First-principles data

Crystal & Symmetry & System & Method & Remark & Result \\
\hline
amorphous SiO2 film surface with an areal OH density of 4.1/nm² & - & inhibitor layer of FC6H4NH2 (bound by FC6H4NH2 + OH* → C6H5NF* + H2O), 1.45 nm² cell & ωB97M-V//r2SCAN+rVV10 & r2SCAN+rVV10 missed its lab check on layers' densities and losses; one patch of a glass that a learned potential made; the slab has a lower form; this layer may not form & incremental reaction energy per molecule from 0 to 0.7 molecules per nm² -0.10 eV; incremental reaction energy per molecule from 0.7 to 1.4 molecules per nm² 0.06 eV; incremental reaction energy per molecule from 1.4 to 2.1 molecules per nm² -0.03 eV; incremental reaction energy per molecule from 2.1 to 2.8 molecules per nm² 0.24 eV \\
Ta2N & P-3m1 & randomly placed Si atoms on Ta sites, 12.1 per 100 lattice sites, or 18% of the Ta sites & DFT (PBEsol) & the lattice partly rebuilt itself on relaxing; a cell changed shape, which a film might not allow & rms displacement u_rms of atoms from their lattice sites 0.31 Å; largest principal strain against the perfect crystal at equal volume (in any cell, uncertain by up to 2 points) 4.5 % \\
hydroxylated (0001) surface of α-Al2O3 at a bridging OH coverage of 15.3 nm⁻² & - & gain peak (mostly the O-C stretch of CH3 bonded to O) in the infrared difference spectrum (after less before, reacting groups only, field normal to the surface, 20 cm-1 line width) of the step O-H* + Hf(MeCp)2Me(OMe) → O-Hf(MeCp)2(OMe)* + CH4, 1.4 nm² cell & r2SCAN+rVV10 & such values missed their lab check in r2SCAN+rVV10; the product may have lower forms & harmonic frequency 1128 cm-1 \\
SiClN(CH3)2* on Si-terminated t-WSi2(112) & - & - & rev-vdW-DF2 & - & net adsorbate charge (Bader partitioning of the electron density) -0.34 e; work function change upon adsorption at one adsorbate per 1.24 nm² -0.67 eV; largest harmonic frequency of the adsorbed species 3031 cm-1 \\
TS for the homogeneous vapor-phase exchange of ligands that converts MoF6 and Al(C2H5)3 into Mo(C2H5)F5 and Al(C2H5)2F & - & singlet path & ωB97X-D3(BJ) & - & forming Al–F bond length 1.99 Å; Mayer bond order of the forming Al-F bond 0.26 \\
non-crystalline In-Ga oxide of metal composition In:Ga = 1:5 & - & O atom (bonded to 3 Ga; 3.69 Å from the defect) at interstitial H (charge -1; as a hydroxyl; nearest metals Ga at 2.5 Å, In at 2.6 Å, Ga at 2.7 Å, Ga at 3.0 Å and Ga at 3.1 Å) & HSE06 on r2SCAN geometries & such values missed their lab check; a learned potential made the glass; metals trap two of the electrons, and in HSE06 such forms are almost never as stable as charge +1 & nuclear quadrupole coupling constant C_Q of ¹⁷O 4.98 MHz \\
gas-phase reaction MoF6 + N2H4 → Mo(NH2NH)F5 + HF & - & - & r2SCAN-D4//ωB97X-D3(BJ) & the same calculation in ωB97M-V missed its lab check on transition metals' reaction enthalpies & ΔH of reaction at 298 K -21.0 kJ/mol \\
4H-SiC & P63mc & interstitial H, net spin 0 μB at charge +1 and 1 μB at charge 0 & r2SCAN + one-dimensional multiphonon theory with HSE06 coupling & a lower electronic state was found; one charge is never the lowest (negative U); one vibration describes it poorly; such values missed their lab check badly, and real capture can be far faster & hole capture cross section by direct multiphonon emission at 300 K for the defect in charge state 0 6.3e-17 cm² \\